Calculated properties

Fm-3m Ir(111)/I4/mmm Ba2ZnN2(110) Schottky contact
functional: r2SCAN+rVV10 with HSE06 band edges
remark: this method failed a lab check: a barrier's change between two metals on one substrate
electron barrier: 0.0735 eV
hole barrier: 1.11 eV

tetragonal Sr3Cu2Sc2O5S2 (I4/mmm, No. 139)
functional: r2SCAN+rVV10
work of adhesion to Ag(001) by r2SCAN+rVV10: 1.62 J/m²
energy of the interface with Ag(001) by r2SCAN+rVV10: 0.62 J/m²
wetting ratio with Ag(001) by r2SCAN+rVV10: 0.63

Fm-3m Pd(100) grown on Pnma AlO2H(100)
functional: r2SCAN+rVV10
shortest distance across: 2.25 Å
interface dipole: 1.27 eV

InOCl on In2Se3-tet
functional: HSE06 with r2SCAN's spin-orbit shift
theoretical lower sheet's gap: 1.50 eV
theoretical upper sheet's gap: 4.25 eV